Within WC, Ba$_{2}$WAlO$_{6}$ (No. 225) is found to have a D(E) averaged from about 0.4 eV below to about 0.4 eV above E$_{F}$ of 0.447 states/eV per atom.

Within vdW-DF2, Ca$_{2}$LaBiO$_{6}$ (No. 12) is found to have a volume of 16.8 Å3/atom.

Ag$_{4}$InSn (No. 38) was studied in r²SCAN, where its D(E) averaged from about 0.4 eV below to about 0.4 eV above E$_{F}$ equals 0.241 states/eV per atom, its highest zone-center phonon frequency of the computed cell equals 146.2 cm-1 and its energy relative to the composition-weighted average of Ag$_{2}$In and Ag$_{2}$Sn in their Cmcm forms equals -7.175 meV atom⁻¹.

Within MACE-MPA-0 (machine-learned potential), CaBi$_{2}$ZrO$_{6}$ (No. 146) is found to have a frequency of the lowest Γ-point optical mode (negative values denote imaginary frequencies) of 72.94 cm-1.

Within PET-MAD-S 1.6 (machine-learned potential), Ge$_{3}$C (No. 187) is found to have a bulk elastic modulus of 85 GPa.

Cs2NaInI4 (P2/m) (+3% biaxial strain in the (001) plane, other dimensions held) was studied in DFT-LDA, where its calculated E$_{g}$ equals 2.52 eV.

Within GGA-PBEsol, LiNi$_{2}$P$_{2}$ (No. 69) is found to have a calculated E$_{g}$ of 0.00 eV.

LaAuO$_{2}$ (No. 166) (under biaxial strain of +1.5% in the (0001) plane, other dimensions fixed) was studied in BLYP (remark: without LO-TO splitting), where its highest optical phonon frequency at Γ equals 557 cm-1.

bismuth(III) telluride (No. 12) was studied in DD-r2SCANH, where its calculated E$_{g}$ equals 0.85 eV. Experiment gives Bi2Te3 (tetradymite-type, R-3m) a band gap of 0.13 eV (300 K).

Within r²SCAN, In$_{4}$GaP$_{2}$Sb$_{3}$ (No. 160) (biaxially strained by +2% in the (0001) plane) is found to have a strain energy per atom of 7.895 meV atom⁻¹ and an avg. in-plane stress (+ = tension) of 2.033 GPa.

Within AM05, B1 cadmium(II) oxide (under uniaxial strain of -2.4% in the [001] direction) is found to have a D(E) averaged from about 0.2 eV below to about 0.2 eV above E$_{F}$ of 0.174 states/eV per atom, a Fermi velocity averaged over the Fermi surface of 2.401 10⁵ m/s, a strain energy per atom of 3.921 meV atom⁻¹ and an axial stress under uniaxial loading (tensile positive) of -3.611 GPa.

Within SCAN, SnSi5 (P3m1) (+3% biaxial strain in the (0001) plane, other dimensions held) is found to have a calculated E$_{g}$ of 0.46 eV.

Within SevenNet-0 (machine-learned potential), LuCo$_{4}$Ga (No. 216) is found to have a frequency of the lowest Γ-point optical mode (negative values denote imaginary frequencies) of 98.60 cm-1.

ZrSn$_{2}$Se$_{6}$ (No. 148) was studied in rVV10, where its D(E) averaged from about 0.2 eV below to about 0.2 eV above E$_{F}$ equals 0.344 states/eV per atom, its Hill-averaged shear modulus G$_{H}$ equals 12.76 GPa, its Young's modulus (Voigt–Reuss–Hill average) equals 33.98 GPa, its stiffness matrix element C11 equals 77.76 GPa, its stiffness matrix element C12 equals 29.51 GPa and its stiffness matrix element C13 equals 22.35 GPa.

BaRuAs$_{2}$ (No. 166) was studied in optB88-vdW, where its D(E) averaged from about 0.2 eV below to about 0.2 eV above E$_{F}$ equals 0.600 states/eV per atom.

GaAl$_{3}$N$_{2}$Bi$_{2}$ (No. 35) was studied in HISS (remark: without LO-TO splitting), where its highest optical phonon frequency at Γ equals 775 cm-1.